DFT results

[PBEsol] Zn3PbSe4 (#221) (remark: doubtful: the cell and its end members may not have kept one structure): energy of mixing ΔE_mix (reference states: PbSe and ZnSe, both in space group Fm-3m) = 117.6 meV per atom